Simulation summary

[r2SCAN+U] NaMnCrBr6 (space group F-43m): calculated band gap = 0.48 eV
[DFT-PBE] hexagonal YRu3B2 (space group #191): formation energy = -0.46 eV per atom
[DFT (r2SCAN)] CaAuSi (space group P-6m2): volume = 21.3 Å³ per atom
[DFT (r2SCAN)] orthorhombic Sc2Ti2MnPt5 (space group #63): magnetic moment = 0.00 μB per atom
[DFT-PBE] CsNbN2 (space group I-42d): density = 4.86 g/cm³, energy above competing phases = -171 meV/atom, cohesive energy = 5.38 eV/atom
[r2SCAN linear response] K2NiI2Br2 (space group I4/mmm): magnon bandwidth by linear response = 171 meV, Curie-Weiss temperature by linear response = -548 K, magnon speed by linear response = 93.4 km/s
[DFT (r2SCAN)] tetragonal Sr2CuWO6 (space group #87): density = 6.94 g/cm³, cohesive energy = 5.76 eV/atom
[DFT (r2SCAN)] YNiGa (space group Pnma): magnetic moment = 0.00 μB per atom
[the RPA on the volume (on PBEsol's orbitals)] monoclinic FrCsPdBr4 (space group #12): volume by the RPA = 37.53 Å³ per atom
[r2SCAN0] BeCO3 (space group Aem2): volume = 10.1 Å³ per atom
[r2SCAN+U] monoclinic K2CoBr4 (space group #11): density = 3.22 g/cm³, energy above competing phases = -17 meV/atom
[r2SCAN+rVV10] Al3RhO6 (space group R3): magnetic moment = 0.00 μB per atom
[DFT (r2SCAN)] LuRh (space group Pm-3m): formation energy = -1.02 eV per atom
[HSEsol] hexagonal Cs3HgCd2As3 (space group #189): volume = 33.8 Å³ per atom
[r2SCAN+U] CoP4O11 (space group P21/c): formation energy = -2.24 eV per atom
[DFT (r2SCAN)] orthorhombic NbAu5Ga2 (space group #55): volume = 18.2 Å³ per atom